## (010)-oriented monoclinic IrPtGeSi surface (P2<sub>1</sub>/m), 3.6 Å film
DFT-PBEsol results
mean distance to the nearest neighbour: 2.356 Å
distance between the film's outermost nuclei: 3.007 Å
shortest distance between two atoms: 2.317 Å

## rhombohedral Bi (R-3m), (11-20) surface, 11.5 Å film
DFT-PBE results
mean distance to the nearest neighbour: 2.999 Å
distance between the film's outermost nuclei: 8.800 Å
shortest distance between two atoms: 2.922 Å